Calculated properties

formula & system & theory & remark & q_B(F), the net Bader charge [e] \\
\hline
F substituting for N in a TiN(001)/monoclinic HfO₂(010)/TiN(001) stack carrying 7.5 extra O atoms per nm² & outermost electrode layer at interface 1, site coordinated by 5 Ti, 9.4×10¹³ cm⁻² & LAK & one site in one model & -0.83 \\